Calculated properties

BaPd2PbAs (I4/mmm), (110) surface | r2SCAN meta-GGA | work function: 3.30 eV
Sr2Cu2CoO2S2 (I4/mmm, #139), (105) slab | HSE06, as a correction to r²SCAN+rVV10 (remark: about 0.5 eV less on a face of like energy) | ionisation energy by HSE06: 4.56 eV | electron affinity by HSE06: 1.83 eV